First-principles data

formula  symmetry  case  method  remark  result
amorphous Ga-Zn-O with Ga:Zn = 1:2  -  O atom (neighbours Ga at 1.87 Å (which has 4 O), Ga at 1.91 Å (4 O), Ga at 2.01 Å (5 O), Zn at 2.37 Å (4 O); 2.94 Å from the defect) at an O vacancy (charge 0; the missing O was bonded to 1 Ga and 2 Zn; nearest metals Ga at 1.5 Å, Zn at 1.5 Å, Zn at 1.9 Å, Ga at 3.0 Å and Zn at 3.3 Å)  r2SCAN meta-GGA  such values missed their lab check; a learned potential made the glass  C_Q (e²qQ/h) of ¹⁷O 2.49 MHz; quadrupole asymmetry parameter η 0.54
the gas-phase ligand exchange ZrHF3 + SiH4 → ZrH2F2 + SiH3F  -  -  ωB97M-V//ωB97X-D3(BJ)  not checked against measurements  reaction enthalpy ΔH<sub>r</sub> (298 K) 106.7 kJ/mol; reaction free energy ΔG at 100 °C and 1 bar 101.2 kJ/mol; reaction free energy ΔG at 200 °C and 1 bar 99.7 kJ/mol; reaction free energy ΔG at 300 °C and 1 bar 98.2 kJ/mol; reaction free energy ΔG at 400 °C and 1 bar 96.7 kJ/mol
cubic BAs  -  Pb dopant on a B site, at the chemical-potential limit giving the lowest formation energy, Δμ(Pb) = -0.22 eV, Δμ(B) = -0.24 eV (elemental references)  r2SCAN with HSE06 band edges  not converged with the cell's size; not checked against measurements  energy of formation for net charge +1 with the electron chemical potential at the VBM 4.06 eV; energy of formation for net charge 0 with the electron chemical potential at the VBM 5.80 eV; formation energy with the Fermi level at midgap 4.98 eV
α-Al<sub>2</sub>O<sub>3</sub>  R-3c, No. 167  Te dopant on an O site, total magnetic moment 0 μB for q = +6 and 1 μB for q = +5  DD-r2SCAN  it has rearranged away from the named sites; the same atoms are lower as another defect; an unsure charge correction; such barriers missed their lab check, and real ones can be far lower  classical barrier for hole capture at charge state +5 (configuration-coordinate diagram) 0.12 eV; Marcus hole-capture barrier, q = +5 0.01 eV
gaseous CH2F2  -  name: difluoromethane  G0W0@ωB97X-D3(BJ)//ωB97X-D3(BJ)  -  binding energy of occupied level 1, counted from the highest, with levels of like energy grouped 13.5 eV; binding energy of occupied level 2, counted from the highest, with levels of like energy grouped 15.2 eV; binding energy of occupied level 3, counted from the highest, with levels of like energy grouped 15.5 eV; binding energy of occupied level 4, counted from the highest, with levels of like energy grouped 15.9 eV; binding energy of occupied level 5, counted from the highest, with levels of like energy grouped 19.0 eV; binding energy of occupied level 6, counted from the highest, with levels of like energy grouped 19.2 eV
InP  F-43m, No. 216  substitutional Ge on the In site at the P core of the Lomer edge dislocation, Burgers vector 1/2⟨110⟩, line along ⟨110⟩, glide plane (001), core structure: 5/7 ring, one defect per 16.7 Å of line  HSE06 on r2SCAN geometries  the same calculation in r2SCAN missed its lab check in Si; includes the potential of a charged line, which depends on the cell; the crystal between the cell's cores is strongly sheared  binding energy to the dislocation in charge state +1 (positive = attractive) 0.61 eV
amorphous In-Zn oxide (In:Zn = 1:3)  -  Zn atom (bonded to 4 O; 3.98 Å from the defect) at interstitial H (charge +1; as a hydroxyl; nearest metals Zn at 2.3 Å, Zn at 2.4 Å, In at 2.6 Å, In at 2.8 Å and In at 2.9 Å)  HSE06 on r2SCAN geometries  such values missed their lab check; a learned potential made the glass  C_Q (e²qQ/h) of ⁶⁷Zn 24.5 MHz
CH<sub>2</sub>C(O)CHCC on Al-terminated NiAl(100)  -  -  rev-vdW-DF2  -  net charge of the adsorbed species by Bader analysis -3.65 e; change in work function due to adsorption of one adsorbate per 1.0 nm² -0.07 eV; highest harmonic wavenumber of the adsorbate 3083 cm-1